Task: estimate the DFT (PBEsol) result for MoTaW2 (P4/mmm).
Answer: K_0 284 GPa

Q: What does PBEsol on HSE06 bands+SOC give for rock-salt BaTe (Fm-3m) ([110] axis strained uniaxially by -0.75%)?
A: The electron mobility (directional average, 300 K) is 56.96 cm²/(V s), the electron mobility parallel to the applied stress at room temperature is 56.99 cm²/(V s), the μ_n (⊥ stress, avg., 300 K) is 56.94 cm²/(V s), the μ_p at room temperature (isotropic average) is 40.69 cm²/(V s), the hole mobility parallel to the applied stress at room temperature is 43.31 cm²/(V s) and the 300 K mobility of holes averaged over directions perpendicular to the stress is 39.39 cm²/(V s).